First-principles data

reaction Zn(Me-amd)* → Zn* + Me-amd* on Ni(111), Me-amd: N,N'-dimethylacetamidinate | harmonic transition-state theory on RPBE//rev-vdW-DF2 | log10 of the forward rate constant in s⁻¹ (200 °C): 2.5 | log10 of the forward rate constant in s⁻¹ (300 °C): 4.0 | log10 of the forward rate constant in s⁻¹ (400 °C): 5.2 | log10 of the backward rate constant in s⁻¹ (300 °C, per site at unit coverages): 4.0
W-substituted InGaZnO4 (R3m, 25% of the Zn sublattice, 3.1×10²¹ cm⁻³), periodically doped crystal, Ga and Zn segregated by layer, neutral dopants in a C_s configuration, cell held at the pristine r2SCAN size and shape, no spin-orbit interaction | HSE06 on r2SCAN geometries (remark: not checked against measurements; another form is close in energy, and other methods may prefer it) | shift on doping of the lowest level into which the conduction band edge splits (majority spin): -0.760 eV | spectral weight of the lowest level into which the conduction band edge splits (majority spin): 62 % | shift on doping of the second-lowest level into which the conduction band edge splits (majority spin): -0.254 eV | spectral weight of the second-lowest level into which the conduction band edge splits (majority spin): 24 % | shift on doping of the third-lowest level into which the conduction band edge splits (majority spin): 1.051 eV | spectral weight of the third-lowest level into which the conduction band edge splits (majority spin): 11 %
Al(N(CH3)2)3 adsorbed on a (110)-oriented, aluminum-terminated Al3Ti substrate | detailed balance with unit sticking on RPBE//rev-vdW-DF2 (remark: the same calculation in rev-vdW-DF2 missed its lab check on binding energies) | log10 of the desorption rate constant in s⁻¹ (200 °C): 10.7 | log10 of the desorption rate constant in s⁻¹ (300 °C): 12.2 | log10 of the desorption rate constant in s⁻¹ (400 °C): 13.3
Zn + Sr system (two neutral atoms in free space), positive sign corresponds to δ+ on Sr, lowest electronic state obtained | scalar-relativistic r2SCAN | dipole moment (0.6 Å apart): 3.85 D | dipole moment (0.7 Å apart): 4.46 D | dipole moment (0.8 Å apart): 5.18 D | dipole moment (0.9 Å apart): 5.83 D | dipole moment (1 Å apart): 6.33 D | dipole moment (1.1 Å apart): 6.70 D